Computed values

Compound; Space group; Theory; Enthalpy of formation [eV atom⁻¹]; measured
Cu3Al; P63/mmc; SevenNet-0 (machine-learned potential); -0.20; Cu3Al (phase not stated): formation enthalpy -16.8 kcal/mol (298 K)
AlIn; Pm-3m; DFT (PBE); 0.20; -